DFT results

With LDA, we obtain for NaO (P42/mmc) (remark: doubtful: the k-mesh, or the interpolation on it, may be too coarse) a frequency of the lowest Γ-point optical mode (negative values denote imaginary frequencies) of 128.0 cm^-1.